formula & symmetry & theory & remark & energy of formation [eV/atom] \\
\hline
InAgTi2O6 & I-42m & MACE-MPA-0+D3(BJ) (machine-learned potential) & - & -2.26 \\
Cs4Sn3S3 & Fmm2 & optB88-vdW & doubtful: it includes the strain energy of another functional's geometry & -0.74 \\